First-principles data

An O atom (bonded to 1 In and 2 Ga; 3.39 Å from the defect) at an O vacancy (charge 0; the missing O was bonded to 2 In and 1 Ga; nearest metals Ga at 1.7 Å, In at 1.9 Å, In at 2.7 Å, In at 3.5 Å and In at 3.6 Å) in InGaZnO4 (amorphous) was studied in DFT-r2SCAN (remark: such values missed their lab check; a learned potential made the glass), where its quadrupole coupling C_Q of ¹⁷O equals 5.50 MHz and its field-gradient asymmetry η equals 0.01.